outward diffusion of H at the Ru(10-11) surface, the most weakly bound atom of an adsorbed layer of 15.1 H atoms/nm² (10 per cell), with the others left on the surface, from its most stable site up to 2.15 Å deep to that on the surface, no tunneling
functional: rev-vdW-DF2 + harmonic transition-state theory
remark: not checked against measurements; the saddle leads to a state with another adatom moved
log₁₀ k (T = 200 °C, k in s⁻¹): 7.7
log₁₀ k (T = 300 °C, k in s⁻¹): 8.6
log₁₀ k (T = 400 °C, k in s⁻¹): 9.3

outward diffusion of N at the Rh(100) surface, the most weakly bound atom of an adsorbed layer of 10.4 N atoms/nm² (6 per cell), with the others left on the surface, from its most stable site 2.15 to 4.3 Å deep to that up to 2.15 Å deep
functional: BEEF-vdW + harmonic transition-state theory on rescaled rev-vdW-DF2 geometries and vibrations
remark: not checked against measurements; a whole plane shifted sideways, so it may depend on the slab's size
log₁₀ k (T = 200 °C, k in s⁻¹): 5.6
log₁₀ k (T = 300 °C, k in s⁻¹): 6.9
log₁₀ k (T = 400 °C, k in s⁻¹): 7.8

outward diffusion of S at the Si/Ti-terminated TiSi(210) surface, axes b < c < a, 1.0 S atoms/nm², from its most stable site up to 2.15 Å deep to that on the surface
functional: r²SCAN+rVV10 + harmonic transition-state theory on rescaled rev-vdW-DF2 geometries and vibrations
remark: not checked against measurements; metastable, as a structure with a displaced host atom lies over 1 eV lower; the saddle leads to a state with a displaced host atom
log₁₀ k (T = 200 °C, k in s⁻¹): 10.4
log₁₀ k (T = 300 °C, k in s⁻¹): 10.9
log₁₀ k (T = 400 °C, k in s⁻¹): 11.2